| crystal | symmetry | system | method | remark | result |
|---|---|---|---|---|---|
| free-standing ZrO2 slab (parent phase: polar orthorhombic Pca21, orientation: (010), cation layers: 6) | - | polar axis along c, 1 HCl adsorbed on each surface per 27 Å² cell | r²SCAN on r²SCAN+rVV10 geometries | not checked against measurements | surface energy (mean of both faces, relative to the crystal and free HCl at 0 K) 0.67 J/m2; energy relative to the bulk monoclinic (P21/c) phase and free HCl at 0 K 237.0 meV per cation; energy of the crystal that it was cut from relative to the bulk monoclinic (P21/c) phase 50.0 meV per cation; energy change from the bare film (per HCl taken up, negative if favorable) -1.995 eV |
| HfCp2Me2 adsorbed on hydroxylated α-Al2O3(0001), with 15.3 bridging OH per nm² | - | coverage 0.73 per nm², intact | r²SCAN+rVV10 | - | shortest nonbonded distance from adsorbate H to surface H 1.92 Å; largest change in Hf-C bond length on adsorption 0.038 Å |
| amorphous TiO2 with 4.1×10¹⁴ OH/cm² | - | reaction O-[C3H9Si]* + Ti(NMe2)4 → O-Ti(NMe2)3* + [C3H9Si]NMe2 (Ti(NMe2)4 = tetrakis(dimethylamido)titanium) at a full inhibitor layer of (dimethylamino)trimethylsilane (bound by SiMe3(NMe2) + H* → SiC3H9* + C2H7N; 3.4 per nm²), at a gas pressure of 10 Pa, in a 1.46 nm² simulation cell | transition-state theory on optB88-vdW//r²SCAN+rVV10 | not checked against measurements; an unconfirmed saddle; one patch of a glass that a learned potential made; with estimated vibrations | Arrhenius activation energy of the reaction from the adsorbed state (250 °C) 2.37 eV; log10 of the rate constant of the reaction from the adsorbed state in s⁻¹ (250 °C) -15.2; log10 of the reverse rate constant in s⁻¹ (250 °C) 1.0; log10 of the reaction probability per collision (250 °C) -26.5 |
| gaseous S2Cl2 | - | name: disulfur dichloride | PBE0-D3(BJ)//ωB97X-D3(BJ) | not checked against measurements | vertical electron affinity 0.61 eV; anion vertical detachment energy 3.38 eV |
| wurtzite-structure GaN with 33.3% of its cation sites occupied by In | - | film orientation (0001), +2% biaxial strain, single quasi-random Ga32In16N48 supercell, lowest unconstrained path located for switching 48 formula units | DFT-LDA | not checked against measurements | switching barrier 100.6 meV per formula unit |
| palladium–hafnium neutral-atom pair in isolation | - | lab energies for Pd on stationary Hf, classical scattering off the repulsive wall of the lowest electronic state found | scalar-relativistic r²SCAN | not checked against measurements | nuclear stopping cross section (at 160 eV) 359 eV Å²; nuclear stopping cross section (at 479 eV) 724 eV Å²; nuclear stopping cross section (at 1596 eV) 1440 eV Å²; nuclear stopping cross section (at 4789 eV) 2450 eV Å² |
| c-boron nitride | - | F at an interstitial site, at the global minimum of its migration energy profile | HSE | depends on the cell's size; not checked against measurements | relaxation volume (charge +1, Fermi level at the valence band top) 10.3 Å³; relaxation volume (charge +1, Fermi level at the conduction band bottom) 10.8 Å³ |
| entrance-channel complex of the protolysis AlCl3(g) + (CH3)3CNH2(g) → Al((CH3)3CNH)Cl2(g) + HCl(g) | - | in the singlet electronic state | ωB97X-D3(BJ) | - | Al-Cl distance (bond that the reaction breaks) 2.12 Å; Al-Cl Mayer bond order (bond that the reaction breaks) 1.13; H-N distance (bond that the reaction breaks) 1.02 Å; H-N Mayer bond order (bond that the reaction breaks) 0.94; Al-N distance (bond that the reaction forms) 1.99 Å; Al-N Mayer bond order (bond that the reaction forms) 0.64 |
| clean Ru(0001) surface | - | MoCl5 adsorbed on a full inhibitor layer of aniline (bound by aniline → C6H6N* + ½ H2; 1.9 per nm²), slab cell with a surface area of 1.57 nm² | rev-vdW-DF2//r²SCAN+rVV10 | not checked against measurements; its electronic state is in doubt; the inhibitors move aside, over an unknown barrier | molecular adsorption energy (negative if bound) -3.86 eV |
| (0001)-oriented wurtzite-phase ZnO, surface-hydroxylated to 5.6 bridging OH groups/nm² | - | C atom (in C4H10Ga; bonded to 3 H and C; one of 2 alike) of the adsorbed product of the step O-H* + GaEt3 → O-GaEt2* + C2H6, adsorbed at a surface density of 0.92 × 10¹⁴ per cm² | r²SCAN+rVV10 | the slab has an unscreened polarization field; the product may have lower forms | bond length C-H 1.10 Å; bond length C-C 1.53 Å; height above the adsorbate-free surface's top heavy atom 1.8 Å |
| MgO (magnesium monoxide) | - | In dopant on a Mg site, q = +1, without phonon-carrier scattering | HSE06 (partly with r²SCAN force constants) + T-matrix and Boltzmann transport | the same calculation in r2SCAN missed its lab check on dopants that give free carriers; the defect's scattering is probably a little low | threshold defect concentration (lowering the lattice thermal conductivity at 300 K by 10%) 2.5e+19 cm⁻³; threshold defect concentration (lowering the lattice thermal conductivity at 300 K by 50%) 4.2e+20 cm⁻³ |
| Sn_Al defect 2.1 Å beneath the Al/Co-terminated (110) surface of CoAl | - | - | rev-vdW-DF2 | - | height of Sn above the clean surface's top atoms -2.05 Å; displacement of Sn from the lattice site 0.07 Å; distance from Sn to the nearest Co 2.46 Å; distance from Sn to the nearest Al 2.88 Å; Bader charge of Sn 0.21 e; largest displacement of a host atom 0.13 Å |
| regular O atom near the interface of amorphous Al2O3 on ZnO(11-20) | - | 0.5 Å into the amorphous Al2O3 from interface 1, total charge +1, reaction: O-H → H on another O, sought towards the channel's middle | r²SCAN | one path at one site in one model; only H's modes are counted; not checked against measurements | zero-point correction to the forward barrier (with hydrogen) -0.152 eV; zero-point correction to the forward barrier (with deuterium) -0.108 eV; zero-point correction to the reverse barrier (with hydrogen) -0.136 eV; zero-point correction to the reverse barrier (with deuterium) -0.096 eV; zero-point correction to the reaction energy (with hydrogen) -0.016 eV; zero-point correction to the reaction energy (with deuterium) -0.011 eV |
| BH2OC(CF3)(CHC(CF3)(O)) adsorbed on Cu(111) | - | - | rev-vdW-DF2 | some starts fell apart, so it may be short-lived | zero-point energy change on adsorption -0.14 eV; net Bader charge on the adsorbate -1.10 e; work function change on adsorption (one adsorbate per 1.41 nm²) 0.37 eV; highest harmonic wavenumber of the adsorbate 3058 cm-1 |
| polar orthorhombic (Pca21) ZrO2 with Y on 3.12% of the cation sites, Sc on 3.12% of the cation sites and compensating vacancies on 1.56% of the O sites | - | stress-free, one quasi-random Zr30YScO63 cell | DFT-LDA | not checked against measurements | mean optical permittivity 5.41 |
| clean Ir(111) surface | - | Ru atom (bonded to 4 O, and to Ir of the surface) of intact adsorbed RuO4, adsorbed at a surface density of 0.98 × 10¹⁴ per cm² | RPBE ΔSCF on r²SCAN+rVV10 geometries | its lab check passed, but had no case like this; its calibration, in a metal, may not carry over; at best metastable, as a reacted form is lower; less sure for a transition metal in a compound | core-level Ru 3d5/2 binding energy (from the Fermi level, calibrated to one measured line) 282.11 eV |
| MoP | P-6m2 | free-standing 0.84 nm thick (10-10) film, 6 atomic layers, unlike faces with the top one P-terminated, with 9.7 Cl atoms/nm² adsorbed in an ordered layer on the top face, 300 K, current along [1-210] | PBEsol on rescaled r²SCAN geometries | not checked against measurements; the adsorbed atoms are so close that they probably repel and overlap | ballistic conductance per width (Fermi level shifted by -0.2 eV) 6.66 G₀/nm; ballistic conductance per width (Fermi level shifted by -0.1 eV) 6.79 G₀/nm; ballistic conductance per width (Fermi level shifted by +0.1 eV) 7.95 G₀/nm; ballistic conductance per width (Fermi level shifted by +0.2 eV) 7.10 G₀/nm |
| interstitial Li in a-SiCN:H with 39 at.% H | - | charge state q = 0, lowest-energy site per supercell, averaged over supercells | DD-PBE0 on r²SCAN geometries | not checked against measurements; the glass is a bond-switching model; charge or spin leaves the guest in some cells; the glass settled further in some cells | solution energy (against a free Li atom) -1.18 eV |
| GaN(10-10) with Ga-NH2 and N-H surface groups, one on each top Ga and N atom | - | reaction N-H* + HfCl4 → N-HfCl3* + HCl (first ligand exchange), lateral cell area of 0.99 nm² | transition-state theory on RPBE//r²SCAN+rVV10 | r2SCAN+rVV10 missed its lab check on barriers; a higher saddle may lie on the way; the products lie above the transition state | log10 of the rate constant of crossing the barrier in s⁻¹ (from the adsorbed state, 100 °C) -0.4; log10 of the rate constant of crossing the barrier in s⁻¹ (from the adsorbed state, 200 °C) 2.3; log10 of the rate constant of crossing the barrier in s⁻¹ (from the adsorbed state, 300 °C) 4.0; log10 of the rate constant of crossing the barrier in s⁻¹ (from the adsorbed state, 400 °C) 5.2 |
| HCl adsorbed on bare Si(100), with buckled dimers (p(2×2)) | - | coverage 0.85 per nm², intact | r²SCAN+rVV10 | this method missed its lab check; at best metastable, as a reacted form is lower in r2SCAN+rVV10 | adsorption energy (negative if bound) -0.41 eV |
| gaseous [(GaBr3)2]⁺ | - | doublet, cation of: gallium tribromide dimer | ωB97X-D3(BJ) | - | Hirshfeld charge on each Ga atom 0.37 e; least positive Hirshfeld charge on one Br atom -0.05 e; most positive Hirshfeld charge on one Br atom 0.11 e; Hirshfeld spin population on each Ga atom 0.01; lowest Hirshfeld spin population on one Br atom 0.00; highest Hirshfeld spin population on one Br atom 0.48 |
| InGaZnO4 (amorphous, quench rate = 3 K/ps) | - | Ga atom (bonded to 4 O; 3.46 Å from the defect) at an O vacancy holding one H (charge +1; as H on metal; the missing O was bonded to 2 In and 1 Zn; nearest metals Zn at 2.1 Å, In at 2.1 Å, In at 2.1 Å, Ga at 3.0 Å and Zn at 3.5 Å) | r²SCAN | such values missed their lab check; a learned potential made the glass | quadrupole coupling C_Q of ⁷¹Ga 17.4 MHz; field-gradient asymmetry η 0.15 |
| surface reaction Ti(NH3)F2_ads → Ti(NH2)F2_ads + H_ads on TiN(100), N/Ti termination | - | - | harmonic transition-state theory on optB88-vdW//rev-vdW-DF2 | the same calculation in rev-vdW-DF2 missed its lab check on barriers; the barrier may be too low, as DFT didn't follow the whole path | log10 of the forward rate constant in s⁻¹ (200 °C) 6.7; log10 of the forward rate constant in s⁻¹ (300 °C) 7.7; log10 of the forward rate constant in s⁻¹ (400 °C) 8.3; log10 of the backward rate constant in s⁻¹ (300 °C, per site at unit coverages) 5.5 |
| monoclinic (P21/c) HfO2 with Si on 12.5% of the cation sites, with the dopants filling adjacent cation planes in turn, normal to the polar phase's a axis | - | stress-free, Hf28Si4O64 cell | r²SCAN+rVV10 | not checked against measurements | shortest edge of the pseudocubic cell 5.057 Å; middle edge of the pseudocubic cell 5.109 Å; longest edge of the pseudocubic cell 5.283 Å |